Computed values

Compound, Case, Theory, Remark, Thermochemical threshold Eth(0 K) [eV]
gas-phase ion-pair formation e⁻ + GaMe2(hmds) → GaMe2⁺ + hmds⁻ + e⁻, hmds: bis(trimethylsilyl)amido, r2SCAN-D4//ωB97X-D3(BJ), not checked against measurements, 7.45